DFT results

We ran DFT-r2SCAN on Ba3MoO6 (space group #87) and found that its calculated direct gap Eg^dir is 2.66 eV.

When AuVS2 (space group #194) is calculated with DFT-r2SCAN, the calculated energy gap is 0.19 eV.

When Cs4Au2(CN)Cl (space group R3m) is calculated with r2SCAN+rVV10, the volume is 32.4 A^3/atom.

When K2TlAc3Se6 (space group #12) is calculated with DFT-r2SCAN, the ε_elec from r2SCAN is 5.22.

When Cs2AgBiBr6 (space group #63) is calculated with HSEsol, the volume is 35.3 A^3/atom.

When TaFeP (space group #62) is calculated with DFT-PBEsol, the ΔEf is -0.97 eV atom⁻¹.

We ran r2SCAN+rVV10 on Ba2GeAs2 (space group #14) and found that its modulus of rigidity is 24 GPa and its elastic modulus (E) is 61 GPa.

We ran DFT-r2SCAN on SrScF5 (space group #15) and found that its ρ is 3.16 g cm⁻³, its energy above the lowest-energy combination of other phases is 47 meV atom⁻¹ and its E_coh per atom is 5.68 eV atom⁻¹.